Within PET-MAD-S 1.6 (machine-learned potential), CPRbTi2 in P4mm is found to have a GH of 15.98 GPa, an isotropic Young's modulus in the Voigt–Reuss–Hill (VRH) scheme of 43.19 GPa, an elastic stiffness c11 of 106.0 GPa, an elastic stiffness c12 of 58.23 GPa, an elastic stiffness c13 of 17.01 GPa and an elastic stiffness c33 of 66.54 GPa.
CdN2Si in R3m (at a pressure of 8 GPa) was studied in PBE+D3 (remark: without LO-TO splitting), where its top zone-centre optical mode equals 1107 cm-1.
Within DFT-PBE, AlAsGa3Sb3 in P3m1 is found to have a volume per atom of 29 Å^3/atom.
Within DFT-PBE, MgZn3SnO6 in R3m (+1% uniaxial strain along [1-100], other dimensions held) (remark: doubtful: the gap is so narrow that the bands may be inverted) is found to have a harmonic mean of the directional hole effective masses of 0.465 m_e.